Computed values

Calculations on the reaction MoO(NH3)* → MoO* + NH3* on Mo/N-terminated β-Mo2N(001) with RPBE//rev-vdW-DF2 yield a forward barrier Ea,fwd, referenced to the adsorbed reactant of 1.18 eV.

Calculations on a Ga atom (bonded to 4 O; 3.39 Å from the defect) at an O vacancy holding one H (charge +1; as H on metal; the missing O was bonded to 1 In and 2 Ga; nearest metals In at 2.0 Å, Ga at 2.7 Å, Ga at 2.9 Å, Zn at 3.2 Å and Zn at 3.3 Å) in InGaZnO4 (amorphous, low density, 4.75 g/cm³) with r²SCAN (remark: such values missed their lab check; a learned potential made the glass; includes a lasting rearrangement of the glass) yield a gallium-71 quadrupolar coupling C_Q of -14.3 MHz and a ηQ of 0.72.

Calculations on the O interstitial in wurtzite gallium nitride in P6_3mc (charge 0, Cs symmetry) with HSE06 at r2SCAN's lattice yield a bond length r(O–N) in the defect centre of 1.435 angstrom.

Calculations on the reaction SiH4* → SiH3* + H* on Rh(111) precovered with 9.9 Si per nm² (1.01 nm² cell) with harmonic transition-state theory on optB88-vdW//rev-vdW-DF2 (remark: the same calculation in rev-vdW-DF2 missed its lab check on clean surfaces' barriers) yield a log10 of the forward rate coefficient in s⁻¹ at 200 °C of 7.8, a log10 of the forward rate coefficient in s⁻¹ at 300 °C of 8.4, a log10 of the forward rate coefficient in s⁻¹ at 400 °C of 8.9, a log10 of the reverse rate coefficient in s⁻¹ per surface site at 300 °C, for unit coverages of the reacting species of 1.6 and a log₁₀ of the surface reaction probability per collision from the gas phase at 300 °C of -2.9.

Calculations on the reaction Si-O + CH3OH → Si-OCH3 + H-O of one molecule with one Si-O bond in glassy SiO2 (at one 1.62 Å bond picked for a low product, with the attacked Si bonded to 4 O, and the leaving O to 2 Si at an angle of 143° to the bond) with PBE0-D3(BJ) on r2SCAN+rVV10 geometries (remark: the same calculation in r2SCAN+rVV10 missed its lab check on reaction energies; a learned potential made the glass) yield an energy of the product minus that of the free molecule plus the empty glass of -1.00 eV.

Calculations on hydrogen interstitial near the heterointerface of an amorphous HfO2 film on amorphous InGa3Zn2O8 (3.8 Å into the amorphous HfO2 from interface 2, bonded to 1 O at charge +1, bonded to 3 Hf at charge -1) with HSE (remark: one site in one model; this method missed its lab check) yield an A_iso(1H) of the atom with the highest spin population, q = 0 of 994.0 MHz.

With PBE0-D3(BJ)/SMD//B3LYP-D4, we obtain for the cleavage of the Ge-H bond in GeH(GeH3)2-H (Ge cluster model) by aqueous H2F3⁻ (3 further explicit waters, etchant at 1 mol/L, direct path with no adduct) (remark: this method missed its lab check; ωB97M-V's barriers for Ge and SiGe are far above those from measured etch rates) an overall free-energy barrier ΔG‡ (25 °C, largest climb from the reactants or any earlier minimum) of 135.9 kJ/mol and a log₁₀(k_TST/s⁻¹) per bond (25 °C, [etchant] = 1 M) of -11.0.

With r2SCAN+rVV10//rev-vdW-DF2, we obtain for the reaction AlH3* → AlH2* + H* on Al/Ir-terminated IrAl(110) (remark: the same calculation in rev-vdW-DF2 missed its lab check) an apparent activation energy relative to the gas-phase reactant of -4.18 eV.

Calculations on a Na substitutional on Sr in tausonite (strontium titanate) with HSE (remark: not checked against measurements) yield a highest thermodynamically stable charge state of 1 e and a lowest stable charge state of -1 e.

With ωB97M-V/SMD//B3LYP-D4, we obtain for the aqueous cleavage of the In-N bond of In(OH)2(H2O)-NHIn(OH)2(H2O) (a cluster model of InN) by HF2⁻ (3 further explicit waters, etchant at 1 mol/L, a path on which the metal first binds the new group) (remark: this method missed its lab check; the metal has fewer neighbors than in many solids, so may react far more easily than its film; the metal may hold too few waters; ωB97M-V's barriers on metals are below measured ones; forms with a further bridge, which can be much lower, were left out) an electronic part (gas phase) of the Gibbs activation barrier at 25 °C of 60.2 kJ/mol, a ΔΔG‡_solv (continuum model, 25 °C) of 17.5 kJ/mol, a ZPE correction to the activation free energy at 25 °C of -4.3 kJ/mol, a thermal enthalpy term ΔH‡_therm of the Gibbs energy of activation at 25 °C of -1.2 kJ/mol and an entropic contribution (−TΔS‡) to the Gibbs free energy of activation at 25 °C of 2.2 kJ/mol.

Calculations on wz-ZnO with a cation-site Be concentration of 41.7% (stress-free, one quasi-random Zn28Be20O48 cell) with HSE (remark: not checked against measurements) yield an open-circuit LA velocity along c, vL^D of 7.23 km/s.

With r2SCAN-D4//ωB97X-D3(BJ), we obtain for the gas-phase dissociative ionization e⁻ + Co(allyl)(CO)3 → Co(CO)3⁺ + allyl + 2 e⁻ (remark: not checked against measurements; the double hybrid and the other functionals disagree) a thermodynamic threshold energy at 0 K of 10.21 eV.

Calculations on the gas-phase dissociation InMe2I⁺ → InMeI + CH3⁺ with ωB97M-V//ωB97X-D3(BJ) (remark: not checked against measurements) yield a reaction energy for dissociation at 0 K of 3.95 eV.

Calculations on Si–Sn bond cleavage in SiH3-SnH3 (a cluster model of SiGeSn) by HF2⁻ in aqueous solution (3 further explicit waters, etchant at 1 mol/L, associative path) with LC-ωPBE-D3(BJ)/SMD//B3LYP-D4 (remark: this method missed its lab check) yield an overall free-energy barrier ΔG‡ (25 °C, largest climb from the reactants or any earlier minimum) of 72.8 kJ/mol and a log₁₀(k_TST/s⁻¹) per bond (25 °C, [etchant] = 1 M) of 0.0.

With HSE06-D3(BJ)//r2SCAN+rVV10, we obtain for a neutral In atom on Si's site in clean Si(001)-(2×1) surface with Ge as the topmost atomic layer (2.36 nm² cell) (remark: r2SCAN+rVV10 missed its lab check; may include the trapping of the dopant's carrier) a layer-9-to-layer-2 segregation energy, negative values favour segregation of -0.91 eV and a segregation energy from layer 9 to layer 3 (beneath a dimer row), negative if favorable of -0.79 eV.

Calculations on gaseous SnCl3(OH2) (name: aquatrichlorotin) with ωB97M-V//ωB97X-D3(BJ) (remark: not checked against measurements) yield an AEA (anion consists of loosely bound fragments) of 4.12 eV.